| Compound | Space group | Functional | First-step mass gain due to Mg uptake [%] |
|---|---|---|---|
| KY4CoNi2C9 | Pmn2_1, orthorhombic | r2SCAN | 52.5 |
| Y3Ni2RuAl3 | P-62m, hexagonal | r2SCAN | 1.9 |